According to DFT-r2SCAN, hcp Al (initially HCP) (remark: doubtful) has an average band velocity magnitude at E_F of 15.04 10⁵ m/s.